clean (0001) surface of ruthenium, reaction HfCl4 → HfCl3* + Cl* at a full inhibitor layer of trimethoxy(propyl)silane (bound by Si(nPr)(OMe)3 → SiC6H15O3* + ½ H2; 1.9 per nm²), less one molecule per cell,, 1.57 nm² surface unit cell | r²SCAN+rVV10 | Bader charge of the reacting Hf atom at the transition state 2.04 e | Bader charge of the reacting Cl atom at the transition state -0.58 e
amorphous HfO2 surface bearing 6.7 OH groups per nm², reaction MoCl5 → MoCl4* + Cl* at a full inhibitor layer of ethanol (bound by EtOH + OH* → C2H5O* + H2O; 5.9 per nm²), less one molecule per cell,, 1.19 nm² surface unit cell | r²SCAN+rVV10 (remark: one patch of a glass that a learned potential made) | Bader charge of the reacting Hf atom at the transition state 2.70 e | Bader charge of the reacting O atom at the transition state -1.29 e | Bader charge of the reacting Mo atom at the transition state 1.94 e | Bader charge of the reacting Cl atom at the transition state -0.64 e
bare Cu(111), reaction HfCl4 → HfCl3* + Cl* at a full inhibitor layer of pivalic acid (bound by tBuCOOH → C5H9O2* + ½ H2; 3.4 per nm²), 1.48 nm² cell | r²SCAN+rVV10 (remark: the inhibitors move aside, over an unknown barrier) | Bader charge of the reacting Hf atom at the transition state 2.44 e | Bader charge of the reacting Cl atom at the transition state -0.58 e
hydroxylated α-cristobalite SiO2(101) with 4.9 single silanols per nm², reaction O-Hf(NEtMe)3* + glycol → O-Hf(NEtMe)2(OCH2CH2OH)* + HNEtMe (co-reactant's ligand exchange; following O-H* + Hf(NEtMe)4 → O-Hf(NEtMe)3* + HNEtMe; the grafted Hf is bonded to one O and one OH of the surface), surface cell area 1.63 nm² | r²SCAN+rVV10 | Bader charge of the reacting Hf atom at the transition state 2.60 e | Bader charge of the reacting N atom at the transition state -1.25 e | Bader charge of the reacting O atom at the transition state -1.23 e | Bader charge of the reacting H atom at the transition state 0.58 e
clean (110) surface of tungsten, reaction HfCl4 → HfCl3* + Cl* at a full inhibitor layer of HCOOH (bound by HCOOH → CHO2* + ½ H2; 7.4 per nm²), less one molecule per cell,, 1.48 nm² surface unit cell | r²SCAN+rVV10 | Bader charge of the reacting Hf atom at the transition state 2.55 e | Bader charge of the reacting Cl atom at the transition state -0.63 e
HfF4(100), ligand transfer F* + BBr3 → Br* + BFBr2, which hands Br to a top Hf atom (originally bonded to 6 F), 1.52 nm² cell | r²SCAN+rVV10 | Bader charge of the reacting Hf atom at the transition state 2.90 e | Bader charge of the reacting F atom at the transition state -0.73 e | Bader charge of the reacting B atom at the transition state 1.72 e | Bader charge of the reacting Br atom at the transition state -0.51 e